DFT results

N-decorated O vacancy near the interface of amorphous HfO₂ on amorphous In₃GaZn₂O₈, a-HfO₂ side of interface 1, d = 0.1 Å
functional: HISS
remark: one site in one model; shallow levels aren't counted; includes a wider rearrangement of the stack
stable charge state at the a-In₃GaZn₂O₈ VBM: 4 e
defect charge state with the Fermi level at the conduction band edge of amorphous In₃GaZn₂O₈: -1 e

S-decorated O vacancy near the interface of amorphous Al₂O₃ on amorphous In₃GaZn₂O₈, a-Al₂O₃ side of interface 1, d = 0.4 Å
functional: r2SCAN
remark: one site in one model; shallow levels aren't counted; the passivant doesn't stay bonded at the defect; its depth differs with its charge
stable charge state at the a-In₃GaZn₂O₈ VBM: 4 e
defect charge state with the Fermi level at the conduction band edge of amorphous In₃GaZn₂O₈: 0.00 e